{"compound": "MgTiGeO5", "space_group": "Amm2", "system": "Cu substituting for Mg (site 2 of 2), 1 in 6", "method": "r²SCAN", "total magnetization of the cell [μ_B]": 1, "maximum spin magnetic moment on a single atom [μ_B]": 0.661}
{"compound": "Mg2Sn3O8", "space_group": "P6_3mc", "system": "Au dopant on a Mg site (Au_Mg) (6-fold site), 1-in-4 replacement", "method": "PBE", "total magnetization of the cell [μ_B]": 1.061, "maximum spin magnetic moment on a single atom [μ_B]": 0.549}
{"compound": "KAuF4", "space_group": "I4/mcm", "system": "neutral F vacancy defect (Vac_F), calculated in a cell of 24 atoms", "method": "PBE+D3(BJ)", "total magnetization of the cell [μ_B]": 1, "maximum spin magnetic moment on a single atom [μ_B]": 0.571}
{"compound": "Rb2CaSnCl6", "space_group": "R3", "system": "Ba substituting for Rb (site 1 of 2), 1 in 6", "method": "LDA", "total magnetization of the cell [μ_B]": 1, "maximum spin magnetic moment on a single atom [μ_B]": 0.256}
{"compound": "Ga2PAs", "space_group": "Cm", "system": "neutral P vacancy, under -0.75% of biaxial strain in the (11-20) plane ({110} on the underlying cubic axes), 36-atom cell", "method": "PW91", "remark": "doubtful", "total magnetization of the cell [μ_B]": 0.444, "maximum spin magnetic moment on a single atom [μ_B]": 0.034}
{"compound": "SD-Li2PNO2", "system": "C dopant on a N site (C_N), 12.5% C substitution", "method": "r²SCAN", "total magnetization of the cell [μ_B]": 1, "maximum spin magnetic moment on a single atom [μ_B]": 0.370}
{"compound": "InAl6P5As2", "space_group": "Imm2", "system": "Ge dopant on a P site (Ge_P) (site 2 of 5), 10% Ge substitution", "method": "PBEsol0", "remark": "doubtful", "total magnetization of the cell [μ_B]": 0.500, "maximum spin magnetic moment on a single atom [μ_B]": 0.130}
{"compound": "C", "system": "B substituting for C in a sheet, under +2% of biaxial strain in its plane, 3.12% B", "method": "LDA", "remark": "doubtful: the moment doesn't fit the electron count, so bands are partly filled on this k-mesh", "total magnetization of the cell [μ_B]": 0.556, "maximum spin magnetic moment on a single atom [μ_B]": 0.015}
{"compound": "SnPtS2Se2", "space_group": "P3m1", "system": "P dopant on a Se site (P_Se) (site 1 of 2), 1-in-8 replacement", "method": "RPBE", "remark": "doubtful: the moment doesn't fit the electron count, so bands are partly filled on this k-mesh", "total magnetization of the cell [μ_B]": 0.778, "maximum spin magnetic moment on a single atom [μ_B]": 0.086}
{"compound": "SrSe", "space_group": "Fm-3m", "system": "neutral Sr vacancy defect (Vac_Sr), calculated in a cell of 32 atoms", "method": "PBEsol+D3", "remark": "doubtful: the moment doesn't fit the electron count, so bands are partly filled on this k-mesh", "total magnetization of the cell [μ_B]": 1.38, "maximum spin magnetic moment on a single atom [μ_B]": 0.166}
{"compound": "CrOCl", "system": "Se dopant on a Cl site (Se_Cl) in a sheet, 12.5% Se substitution", "method": "LDA", "total magnetization of the cell [μ_B]": 23, "maximum spin magnetic moment on a single atom [μ_B]": 2.666}
{"compound": "HfZrSi2O8", "space_group": "I-4m2", "system": "neutral Si vacancy defect (Vac_Si) (site 2 of 2), calculated in a cell of 48 atoms", "method": "PBEsol", "total magnetization of the cell [μ_B]": 4, "maximum spin magnetic moment on a single atom [μ_B]": 0.772}